[harmonic transition-state theory on r2SCAN+rVV10//rev-vdW-DF2] the reaction CHCHCHCHC* + O* → CCHCHCHC* + OH* on Ru(10-15) (remark: the same calculation in rev-vdW-DF2 missed its lab check on barriers): log₁₀(k_1/s⁻¹), forward step, per site with θ = 1 for each adsorbed reactant, T = 200 °C = -3.2, log₁₀(k_1/s⁻¹), forward step, per site with θ = 1 for each adsorbed reactant, T = 300 °C = -0.3, log₁₀(k_1/s⁻¹), forward step, per site with θ = 1 for each adsorbed reactant, T = 400 °C = 1.6, log₁₀(k_−1/s⁻¹), reverse step, per site with θ = 1 for each reacting adsorbate, T = 300 °C = -3.2
[harmonic transition-state theory on RPBE//rev-vdW-DF2] reaction Ti(N(CH3)2)2Cl* + AlH(CH3)2Cl* → TiH(N(CH3)2)2Cl* + Al(CH3)2Cl* on Al-terminated γ-TiAl(110) (remark: a bond is so stretched that an adsorbate may be little more than its pieces; the barrier may be far too high, as the path may not begin at the reactant's lowest pose): log₁₀(k_1/s⁻¹), forward step, per site with θ = 1 for each adsorbed reactant, T = 200 °C = 2.1, log₁₀(k_1/s⁻¹), forward step, per site with θ = 1 for each adsorbed reactant, T = 300 °C = 3.9, log₁₀(k_1/s⁻¹), forward step, per site with θ = 1 for each adsorbed reactant, T = 400 °C = 5.1
[harmonic transition-state theory on rev-vdW-DF2] splitting of chemisorbed CH₃CH₂CH into adsorbed CH₃CH₂C and a hydrogen adatom on Al-terminated Al₃Ta(110) (remark: this method missed its lab check on barriers): log10 k_fwd (s⁻¹) at 200 °C = 5.3, log10 k_fwd (s⁻¹) at 300 °C = 6.7, log10 k_fwd (s⁻¹) at 400 °C = 7.6, log₁₀(k_−1/s⁻¹), reverse step, per site with θ = 1 for each reacting adsorbate, T = 300 °C = 10.5
[harmonic transition-state theory on RPBE//rev-vdW-DF2] splitting of chemisorbed CH₂CNH into adsorbed CH₂CN and a hydrogen adatom on Si-terminated TaSi₂(10-12): log10 k_fwd (s⁻¹) at 200 °C = 1.4, log10 k_fwd (s⁻¹) at 300 °C = 3.5, log10 k_fwd (s⁻¹) at 400 °C = 5.0, log₁₀(k_−1/s⁻¹), reverse step, per site with θ = 1 for each reacting adsorbate, T = 300 °C = 4.3, common logarithm of the reaction probability per molecule striking the surface from the gas at 300 °C = -3.4
[harmonic transition-state theory on r2SCAN+rVV10//rev-vdW-DF2] cyclopentadienyl transfer from adsorbed Al(N(CH₃)₂)(Cp) to the Al/Ni-terminated NiAl(110) surface to leave adsorbed Al(N(CH₃)₂) (remark: the same calculation in rev-vdW-DF2 missed its lab check on barriers; no saddle was found on the path): log10 k_fwd (s⁻¹) at 200 °C = 4.8, log10 k_fwd (s⁻¹) at 300 °C = 6.6, log10 k_fwd (s⁻¹) at 400 °C = 7.8, log₁₀(k_−1/s⁻¹), reverse step, per site with θ = 1 for each reacting adsorbate, T = 300 °C = 9.2
[harmonic transition-state theory on RPBE//rev-vdW-DF2] reaction Co(acac)3* → Co(CH3C(O)CHC(CH2)O)(acac)2* + H* on Si-terminated CoSi2(111), acac: acetylacetonate (remark: the reactant is unbound in this method, so this means little): log10 k_fwd (s⁻¹) at 200 °C = 4.2, log10 k_fwd (s⁻¹) at 300 °C = 5.8, log10 k_fwd (s⁻¹) at 400 °C = 6.9
[harmonic transition-state theory on optB88-vdW//rev-vdW-DF2] surface reaction SiBr₂(ads) → SiBr(ads) + Br(ads) on C49-TiSi₂(021) with Si termination (lattice parameters a < c < b) (remark: the same calculation in rev-vdW-DF2 missed its lab check on barriers; the surface itself rearranges): log10 k_fwd (s⁻¹) at 200 °C = 10.5, log10 k_fwd (s⁻¹) at 300 °C = 10.9, log10 k_fwd (s⁻¹) at 400 °C = 11.2, log₁₀(k_−1/s⁻¹), reverse step, per site with θ = 1 for each reacting adsorbate, T = 300 °C = 4.7, common logarithm of the reaction probability per molecule striking the surface from the gas at 300 °C = 0.0
[harmonic transition-state theory on RPBE//rev-vdW-DF2] H-elimination step cyclo[CH(CH₂CH₃)CH₂CH₂CH₂CH₂]* → cyclo[C(CH₂CH₃)CH₂CH₂CH₂CH₂]* + H* on an Rh(111) slab (remark: the reactant is unbound in this method, so this means little): log10 k_fwd (s⁻¹) at 200 °C = 0.2, log10 k_fwd (s⁻¹) at 300 °C = 2.3, log10 k_fwd (s⁻¹) at 400 °C = 3.8
[harmonic transition-state theory on optB88-vdW//rev-vdW-DF2] the reaction IrH(PF3)4* → IrH(PF3)3* + PF3* on Ir(111) (remark: the same calculation in rev-vdW-DF2 missed its lab check on barriers; no saddle, as the path falls straight to the products; further bonds break past the saddle): log10 k_fwd (s⁻¹) at 200 °C = 9.9, log10 k_fwd (s⁻¹) at 300 °C = 10.2, log10 k_fwd (s⁻¹) at 400 °C = 10.4, log₁₀(k_−1/s⁻¹), reverse step, per site with θ = 1 for each reacting adsorbate, T = 300 °C = -16.7, common logarithm of the reaction probability per molecule striking the surface from the gas at 300 °C = -0.4
[harmonic transition-state theory on r2SCAN+rVV10//rev-vdW-DF2] the reaction RhI2* → RhI* + I* on Si-terminated MnP-type RhSi(011) (axes b < a < c) (remark: the same calculation in rev-vdW-DF2 missed its lab check on barriers): log10 k_fwd (s⁻¹) at 200 °C = 8.2, log10 k_fwd (s⁻¹) at 300 °C = 9.0, log10 k_fwd (s⁻¹) at 400 °C = 9.5, log₁₀(k_−1/s⁻¹), reverse step, per site with θ = 1 for each reacting adsorbate, T = 300 °C = 11.8
[harmonic transition-state theory on optB88-vdW//rev-vdW-DF2] decomposition of adsorbed (CH₃)₃CNH₂ to adsorbed CH₃C(CH₃)CH₃ and adsorbed NH₂ on N/Ti-terminated TiN(100) (remark: the same calculation in rev-vdW-DF2 missed its lab check on barriers): log10 k_fwd (s⁻¹) at 200 °C = -1.9, log10 k_fwd (s⁻¹) at 300 °C = 1.0, log10 k_fwd (s⁻¹) at 400 °C = 3.0, log₁₀(k_−1/s⁻¹), reverse step, per site with θ = 1 for each reacting adsorbate, T = 300 °C = 1.6, common logarithm of the reaction probability per molecule striking the surface from the gas at 300 °C = -6.3
[harmonic transition-state theory on r2SCAN+rVV10//rev-vdW-DF2] formation of SiH₂I* and I* from SiH₂I₂* on the Ni/Si-terminated NiSi(111) slab at an initial coverage of 2.6 Si* per nm², 1.16 nm² cell (remark: the same calculation in rev-vdW-DF2 missed its lab check on clean surfaces' barriers): log10 k_fwd (s⁻¹) at 200 °C = 7.2, log10 k_fwd (s⁻¹) at 300 °C = 8.1, log10 k_fwd (s⁻¹) at 400 °C = 8.7, log₁₀(k_−1/s⁻¹), reverse step, per site with θ = 1 for each reacting adsorbate, T = 300 °C = -1.0, common logarithm of the reaction probability per molecule striking the surface from the gas at 300 °C = -3.7
[harmonic transition-state theory on RPBE//rev-vdW-DF2] BH₂OC(CH₃)(CHC(CH₃)(O))* → BHOC(CH₃)(CHC(CH₃)(O))* + H* on Mo(321): log10 k_fwd (s⁻¹) at 200 °C = 10.0, log10 k_fwd (s⁻¹) at 300 °C = 10.6, log10 k_fwd (s⁻¹) at 400 °C = 11.0, log₁₀(k_−1/s⁻¹), reverse step, per site with θ = 1 for each reacting adsorbate, T = 300 °C = 4.0, common logarithm of the reaction probability per molecule striking the surface from the gas at 300 °C = 0.0
[harmonic transition-state theory on optB88-vdW//rev-vdW-DF2] Ta(NH₂)F₃* + HF* formation from Ta(NH₂)(HF)F₃* on the (10-11) plane of ε-TaN with a terminating N layer (remark: the same calculation in rev-vdW-DF2 missed its lab check on barriers; freeing the products takes more than this barrier; a reactant or product has no intact minimum): log10 k_fwd (s⁻¹) at 200 °C = 11.6, log10 k_fwd (s⁻¹) at 300 °C = 11.8, log10 k_fwd (s⁻¹) at 400 °C = 12.0
[harmonic transition-state theory on optB88-vdW//rev-vdW-DF2] dissociation of CH₂C(C)N* into CH₂CC* and N* on Si-terminated hexagonal MoSi₂(10-11) (remark: the same calculation in rev-vdW-DF2 missed its lab check on barriers): log10 k_fwd (s⁻¹) at 200 °C = -1.3, log10 k_fwd (s⁻¹) at 300 °C = 1.3, log10 k_fwd (s⁻¹) at 400 °C = 3.2, log₁₀(k_−1/s⁻¹), reverse step, per site with θ = 1 for each reacting adsorbate, T = 300 °C = 6.1
[harmonic transition-state theory on rev-vdW-DF2] reaction AlCpCl2* → AlCl2* + (Cp)* on Al/Rh-terminated RhAl(110) (remark: this method missed its lab check on barriers): log10 k_fwd (s⁻¹) at 200 °C = 9.9, log10 k_fwd (s⁻¹) at 300 °C = 10.5, log10 k_fwd (s⁻¹) at 400 °C = 10.9, log₁₀(k_−1/s⁻¹), reverse step, per site with θ = 1 for each reacting adsorbate, T = 300 °C = 9.7, common logarithm of the reaction probability per molecule striking the surface from the gas at 300 °C = 0.0
[harmonic transition-state theory on rev-vdW-DF2] decomposition of adsorbed CHNH to adsorbed CH and adsorbed NH on Hf/N-terminated HfN(100) (remark: this method missed its lab check on barriers; the program warned about an electronic state; a much lower path may exist): log10 k_fwd (s⁻¹) at 200 °C = -8.5, log10 k_fwd (s⁻¹) at 300 °C = -4.7, log10 k_fwd (s⁻¹) at 400 °C = -2.1, log₁₀(k_−1/s⁻¹), reverse step, per site with θ = 1 for each reacting adsorbate, T = 300 °C = 3.3
[harmonic transition-state theory on rev-vdW-DF2] the reaction CH2OH* → CH2* + OH* on Cu(111) (remark: this method missed its lab check on barriers): log10 k_fwd (s⁻¹) at 200 °C = 3.8, log10 k_fwd (s⁻¹) at 300 °C = 5.5, log10 k_fwd (s⁻¹) at 400 °C = 6.6, log₁₀(k_−1/s⁻¹), reverse step, per site with θ = 1 for each reacting adsorbate, T = 300 °C = 3.4
[harmonic transition-state theory on RPBE//rev-vdW-DF2] step in which adsorbed W(CH₃)Cl₄ and adsorbed H react to give adsorbed WCl₄ and adsorbed CH₄ on W(110) (remark: the path may rise further; only an estimate, as no saddle converged): log₁₀(k_1/s⁻¹), forward step, per site with θ = 1 for each adsorbed reactant, T = 200 °C = -1.8, log₁₀(k_1/s⁻¹), forward step, per site with θ = 1 for each adsorbed reactant, T = 300 °C = 0.8, log₁₀(k_1/s⁻¹), forward step, per site with θ = 1 for each adsorbed reactant, T = 400 °C = 2.7, log₁₀(k_−1/s⁻¹), reverse step, per site with θ = 1 for each reacting adsorbate, T = 300 °C = -2.2
[harmonic transition-state theory on RPBE//rev-vdW-DF2] SiBr₂N(CH₃)₂* dissociation into N(CH₃)₂* + SiBr₂* on the silicon-terminated (210) surface of TiSi (b < c < a setting): log10 k_fwd (s⁻¹) at 200 °C = 4.0, log10 k_fwd (s⁻¹) at 300 °C = 5.4, log10 k_fwd (s⁻¹) at 400 °C = 6.4, log₁₀(k_−1/s⁻¹), reverse step, per site with θ = 1 for each reacting adsorbate, T = 300 °C = 9.8
[harmonic transition-state theory on r2SCAN+rVV10//rev-vdW-DF2] the reaction NH* → H* + N* on Mo/N-terminated β-Mo2N(001) (remark: the same calculation in rev-vdW-DF2 missed its lab check on barriers): log10 k_fwd (s⁻¹) at 200 °C = 2.9, log10 k_fwd (s⁻¹) at 300 °C = 4.7, log10 k_fwd (s⁻¹) at 400 °C = 5.9, log₁₀(k_−1/s⁻¹), reverse step, per site with θ = 1 for each reacting adsorbate, T = 300 °C = 2.6
[harmonic transition-state theory on RPBE//rev-vdW-DF2] reaction Ni(CH3N(CH3)CH2C(CH3)O)(dmap)* → Ni(dmap)* + CH3N(CH3)CH2C(CH3)O* on Si-terminated NiSi2(111), dmap: 1-dimethylamino-2-propoxide: log10 k_fwd (s⁻¹) at 200 °C = 8.7, log10 k_fwd (s⁻¹) at 300 °C = 9.5, log10 k_fwd (s⁻¹) at 400 °C = 10.0, log₁₀(k_−1/s⁻¹), reverse step, per site with θ = 1 for each reacting adsorbate, T = 300 °C = -1.7
[harmonic transition-state theory on optB88-vdW//rev-vdW-DF2] decomposition of adsorbed Al(CH₂CHCH₂)I₂ to adsorbed AlI₂ and adsorbed CH₂CHCH₂ on Al/Co-terminated CoAl(110) (remark: the same calculation in rev-vdW-DF2 missed its lab check on barriers; an adsorbate has partly split; close to its periodic image, so may depend on the cell's size; only an estimate, as no saddle converged): log10 k_fwd (s⁻¹) at 200 °C = 7.0, log10 k_fwd (s⁻¹) at 300 °C = 8.2, log10 k_fwd (s⁻¹) at 400 °C = 9.0
[harmonic transition-state theory on rev-vdW-DF2] conversion of cyclo[C(CH₃)CH₂CH₂CH₂CH₂]* to cyclo[C(CH₃)CH₂CH₂CH₂CH]* + H* over PtSi(011) (Si-terminated, axes chosen so that b < a < c) (remark: this method missed its lab check on barriers): log10 k_fwd (s⁻¹) at 200 °C = 1.9, log10 k_fwd (s⁻¹) at 300 °C = 3.9, log10 k_fwd (s⁻¹) at 400 °C = 5.3, log₁₀(k_−1/s⁻¹), reverse step, per site with θ = 1 for each reacting adsorbate, T = 300 °C = 0.9
[harmonic transition-state theory on optB88-vdW//rev-vdW-DF2] surface step CH₃CH₂CH₂(ads) → CH₃CHCH₂(ads) + H(ads) on CsCl-structured RuSi(110) with mixed Ru/Si termination (remark: the same calculation in rev-vdW-DF2 missed its lab check on barriers): log10 k_fwd (s⁻¹) at 200 °C = 5.4, log10 k_fwd (s⁻¹) at 300 °C = 6.8, log10 k_fwd (s⁻¹) at 400 °C = 7.8, log₁₀(k_−1/s⁻¹), reverse step, per site with θ = 1 for each reacting adsorbate, T = 300 °C = 5.6
[harmonic transition-state theory on optB88-vdW//rev-vdW-DF2] bond-breaking step that turns adsorbed CH₃CH into adsorbed CH₃C plus hydrogen adatom on Al/Sc-terminated Al₃Sc(111) (remark: the same calculation in rev-vdW-DF2 missed its lab check on barriers): log10 k_fwd (s⁻¹) at 200 °C = 1.5, log10 k_fwd (s⁻¹) at 300 °C = 3.7, log10 k_fwd (s⁻¹) at 400 °C = 5.2, log₁₀(k_−1/s⁻¹), reverse step, per site with θ = 1 for each reacting adsorbate, T = 300 °C = 6.7
[harmonic transition-state theory on r2SCAN+rVV10//rev-vdW-DF2] C₂H₅* ⟶ C₂H₄* + H* at the Ni-terminated (100) facet of δ-phase Ni₂Si (lattice constants b < a < c) (remark: the same calculation in rev-vdW-DF2 missed its lab check on barriers): log10 k_fwd (s⁻¹) at 200 °C = 11.7, log10 k_fwd (s⁻¹) at 300 °C = 12.0, log10 k_fwd (s⁻¹) at 400 °C = 12.2, log₁₀(k_−1/s⁻¹), reverse step, per site with θ = 1 for each reacting adsorbate, T = 300 °C = 9.3
[harmonic transition-state theory on rev-vdW-DF2] bond scission of adsorbed CH₃NH that gives CH₃* and NH* on the Si-terminated (110) surface of Mo₃Si (remark: this method missed its lab check on barriers): log10 k_fwd (s⁻¹) at 200 °C = -6.1, log10 k_fwd (s⁻¹) at 300 °C = -2.8, log10 k_fwd (s⁻¹) at 400 °C = -0.5, log₁₀(k_−1/s⁻¹), reverse step, per site with θ = 1 for each reacting adsorbate, T = 300 °C = -6.3
[harmonic transition-state theory on optB88-vdW//rev-vdW-DF2] splitting of chemisorbed NbI₄ into adsorbed NbI₃ and an iodine adatom on Si-terminated NbSi₂(10-12) (remark: the same calculation in rev-vdW-DF2 missed its lab check on barriers; the surface itself rearranges): log10 k_fwd (s⁻¹) at 200 °C = 10.5, log10 k_fwd (s⁻¹) at 300 °C = 10.9, log10 k_fwd (s⁻¹) at 400 °C = 11.1, log₁₀(k_−1/s⁻¹), reverse step, per site with θ = 1 for each reacting adsorbate, T = 300 °C = 6.8